Formula  Space group  Method  Remark  Energy of N2's fragments side by side in r2SCAN [eV]
AlRuCa(101)  Imma  r²SCAN  on (101), next to Al, Ca and Ru  -1.94